Calculated properties

GGA-PBEsol predicts that Ni-site Mn in PdNiGe in P4/nmm (1 out of 8) has a near-Fermi-level density of states (DOS, window half-width ≈ 0.4 eV) of 0.327 states/eV per atom, a near-E_F spin polarization of -39.84 %, a total spin moment per cell of 2.392 μ_B and a maximum local spin moment of 2.288 μ_B.

GGA-PBEsol gives TaAs in Cmcm a cell volume per atom of 17 Å3/atom.

r²SCAN predicts that Ti₂CrGa₂ in P4/mbm has a ΔH_f of -0.3 eV per atom.

vdW-DF-C09 predicts that the (001) surface of Sr2La2O5 in Cmce (13.6 Å film) (remark: doubtful: it includes the strain energy of another functional's geometry) has a surface energy of 1.7 J/m2.

HSE gives a neutral O-site vacancy (site 3 of 3) in MgSO₄ (magnesium sulfate) in Pmn2₁ (24-atom host supercell) a calculated largest eigenvalue gap in the neighborhood of the Fermi level of 6.455 eV and a calculated ε(lowest unoccupied) − ε(highest occupied) of 6.455 eV.

TM predicts that Pb₃CdSn₂Te₆ in Pm has a near-Fermi-level density of states (DOS, window half-width ≈ 0.4 eV) of 0.103 states/eV per atom.

MS-B86bl predicts that Se-site P (site 2 of 3) in ordered ReS₀.₅Se₁.₅ in P1̄ (1 out of 18) (remark: doubtful: it includes the strain energy of another functional's geometry) has a substitution energy E_sub of 1.0 eV.

GGA-PBEsol predicts that ordered Sn₃.₅Ge₀.₅Si₃C in Pm has a cell volume per atom of 23 Å3/atom.

GGA-PBEsol predicts that stannite CZTS has a calculated ε(lowest unoccupied) − ε(highest occupied) of 0.023 eV.

GGA-PBEsol gives Ti₆C₂O in P4₂/mnm a cell volume per atom of 13 Å3/atom.

HSE predicts that the (100) face of Cs₂CdGeTe₄ in I4̄2m (9.0 Å thick layer) has a calculated band gap of 2.1 eV.

r²SCAN predicts that Ti3Cu4Si2 in P-62m has a near-Fermi-level density of states (DOS, window half-width ≈ 0.4 eV) of 0.473 states/eV per atom.

rVV10 gives a two-dimensional crystal of SnZnS₂ in P6₃mc (4L) a cleavage energy E_cl of 1.1 J/m2.

GGA-PBEsol predicts that SrCuGe in I4₁md has a cell volume per atom of 22 Å3/atom.

TASK gives ordered In₀.₅Ga₀.₅P₀.₇₅As₀.₂₅ in Pm a calculated largest eigenvalue gap in the neighborhood of the Fermi level of 1.438 eV and a calculated ε(lowest unoccupied) − ε(highest occupied) of 1.438 eV.

HISS predicts that a neutral In vacancy (site 2 of 4) in In4Ga4SSe7 in Cm (48-atom cell) has a calculated largest eigenvalue gap in the neighborhood of the Fermi level of 1.036 eV, a calculated ε(lowest unoccupied) − ε(highest occupied) of 0.000 eV and a maximum local spin moment of 0.278 μ_B.

r²SCAN gives the (11-20) surface of CoPt2Cu in R3m (8.0 Å film) a surface energy of 2.1 J/m2.

GGA-PBEsol predicts that O-site P in a sheet of MoTlOCl₄ (1 out of 4) (remark: doubtful) has a calculated largest eigenvalue gap in the neighborhood of the Fermi level of 0.409 eV.

DFT-LDA gives CoIrAl2O8 in Immm a near-Fermi-level density of states (DOS, window half-width ≈ 0.4 eV) of 0.466 states/eV per atom, a near-E_F spin polarization of -14.20 % and a maximum local spin moment of 0.401 μ_B.

r²SCAN predicts that Sr-site Lu in LiSrP in P6̄m2 (1 out of 8) has a lattice parameter a of 4.246 angstrom, a lattice parameter c of 4.189 angstrom, an average distance from the dopant site to its 12 nearest neighbors of 3.127 angstrom and a ΔV_atom/V_atom of -3.120 %.

When In0.5Al0.5N (alloy, wurtzite, P63mc) is measured, the optical gap is 2.56 eV (film, sputtered on sapphire, degenerate n-type 10^20-10^21 cm-3, Burstein-Moss shifted). HSE predicts that ordered In₀.₅Al₀.₅N in Pna2₁ has a calculated lowest direct bandgap of 2.828 eV.

r²SCAN predicts that the (110) face of Zr₂TiNbN₄ in P4mm (4.4 Å thick layer) has a work function φ of 2.7 eV.

HSEsol gives the (11-20) surface of CsICl6 in R-3m (20.0 Å film) an EA of 4.7 eV.

GGA-PBEsol gives a neutral Hf-site vacancy in Hf₂MnCo₃ in R3̄m (24-atom host supercell) a near-Fermi-level density of states (DOS, window half-width ≈ 0.4 eV) of 1.147 states/eV per atom, a near-E_F spin polarization of 4.08 %, a total spin moment per cell of 9.805 μ_B and a maximum local spin moment of 2.075 μ_B.